A substitutional Zr impurity at the Al site in orthorhombic InAlN$_2$ (Pna2$_1$) was studied in derived from HSE06, and from a hydrogen-like model (on r2SCAN+rVV10's band mass), and from the study of a defect (r2SCAN+rVV10, against HSE06's band edges), where its formation energy of ionized Zr with the Fermi level at the conduction band minimum equals 1.54 eV. Zr on Al's site in Al2SbAs (P-4m2) was studied in derived from HSE06, and from the study of a defect (r2SCAN+rVV10, against HSE06's band edges), where its formation energy of ionized Zr with the Fermi level at the conduction band minimum equals 2.90 eV.